| Formula | System | Method | Remark | Result |
|---|---|---|---|---|
| clean W(110) | reaction [C5H14NSi]* + SiH2I2 → I* + [C5H14NSi]SiH2I* at a full inhibitor layer of (dimethylamino)trimethylsilane (bound by SiMe3(NMe2) → SiC5H14N* + ½ H2; 2.0 per nm²), 1.48 nm² surface unit cell | r2SCAN+rVV10 | - | transition-state Bader charge of the reacting W atom 0.00 e; transition-state Bader charge of the reacting N atom -1.45 e; transition-state Bader charge of the reacting Si atom 2.06 e; transition-state Bader charge of the reacting I atom -0.46 e |
| amorphous Al2O3 with 7.2 OH per nm², carrying the product of O-H* + WF6 → O-WF5* + HF | reaction WF5* + H2 → WHF4* + HF, 1.11 nm² cell | r2SCAN+rVV10 | one patch of a glass that a learned potential made; the precursor's own reaction is doubtful; the slab has a lower form | transition-state Bader charge of the reacting W atom 3.25 e; transition-state Bader charge of the reacting F atom -0.68 e |